Calculated properties

gaseous RuOBr3 (name: tribromooxoruthenium) was studied in ωB97X-D3(BJ), where its largest Br-Ru-O angle equals 119 degrees.